{"formula": "Si(001)-(2×1):H with rebonded SB steps", "case": "reaction SiH4(g) + H* → SiH3* + H2(g) (exchange with a surface group; the molecule's Si atom gives one of its own H atoms to the leaving group, and takes the surface's) at a surface Si atom that is rebonded to a step, 4.73 nm² cell", "xc": "ωB97M-V//r2SCAN+rVV10", "remark": "not checked against measurements", "barrier height referenced to the adsorbed state [eV]": 2.42, "transition state energy with respect to the isolated reactants [eV]": 2.16, "barrier for the back reaction of the adsorbed products [eV]": 2.31, "energetic span of the reaction path, desorption included (largest rise from any state to a later one) [eV]": 2.42}
{"formula": "non-crystalline SiO₂ with 4.1 surface OH per nm²", "case": "reaction O-H* + (O)2SiCl2* → (O)3SiCl* + HCl (later ligand exchange; following O-H* + SiCl4 → O-SiCl3* + HCl and then O-H* + O-SiCl3* → (O)2SiCl2* + HCl; the grafted Si is bonded to two O of the surface), 1.45 nm² cell", "xc": "r2SCAN+rVV10", "remark": "this method missed its lab check on barriers; a higher saddle may lie on the way; may be largely strain; one patch of a glass that a learned potential made", "barrier height [eV]": 1.96, "barrier for the back reaction of the adsorbed products [eV]": 1.17}